BN (F-43m), recoiling N atom, bonded to 4 B, 184-atom cell at 0 K, kicked along [1 0.08 0.09], 55° from pointing at a bonded neighbour, on a line that passes 0.5 Å from the N atom 3.6 Å ahead, one trajectory after a recoil of 29.7 eV / RPBE on r²SCAN geometries (remark: not checked against measurements) / stored defect energy after relaxation 15.26 eV
aluminium arsenide (AlAs) (F-43m), Al primary knock-on atom (PKA), 4-fold coordinated by As, 144 atoms in the cell, 0 K, knock-on direction ≈3° from [111] and 3° from an outward bond vector, As atom 2.5 Å ahead and 0.1 Å off that line, one run with recoil energy 24.8 eV / HSE06 on r²SCAN geometries (remark: not checked against measurements) / stored defect energy after relaxation 11.15 eV
tungsten(IV) selenide (WSe2), Se primary knock-on atom (PKA), 2H stacking, PKA with 3 bonded W, 150-atom cell, 0 K, lattice from r2SCAN+rVV10, launched along [-0.11 -0.89 1 -0.55] (104° from a bonded neighbour), path 1.2 Å from the Se atom 4.9 Å in front, one trajectory with 11.9 eV recoil energy / HSE06 on r²SCAN geometries (remark: not checked against measurements) / stored defect energy after relaxation 6.87 eV
diantimony tritelluride (Sb2Te3), Te primary knock-on atom (PKA), tetradymite structure, primary knock-on with 6 Sb bonds, 140 atoms at 0 K, r2SCAN+rVV10 cell, initial momentum along [-0.35 1 -0.65 0.03], 36° from the nearest bonded neighbour, 0.9 Å impact parameter on the Te atom 4.2 Å ahead, recoil energy 10.9 eV, single run / HSE06 on r²SCAN geometries (remark: not checked against measurements) / stored defect energy after relaxation 0.97 eV
disilicon dinitride oxide (Si2N2O), Si primary knock-on atom (PKA), sinoite, axes c < b < a, struck atom with 3 N and 1 O bonds, 200-atom supercell at 0 K, kick tilted about 3° from [100], 59° from aiming at a bonded neighbour, straight-line impact parameter 1.5 Å relative to the N atom 0.9 Å ahead, single MD run after a 51.4 eV kick / RPBE on r²SCAN geometries (remark: not checked against measurements; run without spin, though a magnetic state lies lower) / stored defect energy after relaxation 17.86 eV
WS2, recoiling S atom, 2H polytype, bonded to 3 W, 150-atom cell at 0 K, at r2SCAN+rVV10's lattice, kicked along [0.7 0.3 -1 0.48], 31° from pointing at a bonded neighbour, on a line that passes 0.8 Å from the S atom 4.4 Å ahead / r²SCAN molecular dynamics (remark: not checked against measurements) / E_stored (relaxed defects, E_PKA = 56.3 eV) 6.50 eV / E_stored (relaxed defects, E_PKA = 61.6 eV) 7.16 eV